{"compound": "tetragonal bismuth oxyselenide", "space_group": "#139", "system": "Nb_Bi, 1 in 10", "method": "r2SCAN meta-GGA", "remark": "doubtful", "largest local magnetic moment (spin contribution) [Bohr magnetons]": 0.959}